compound; symmetry; functional; density of states within about 0.2 eV of the Fermi level [states/eV per atom]; spin polarisation near the Fermi level [%]; largest spin moment on one atom [μB]
Li2NiTiS4; P2/m; rSCAN; 0.144; 70.64; 1.232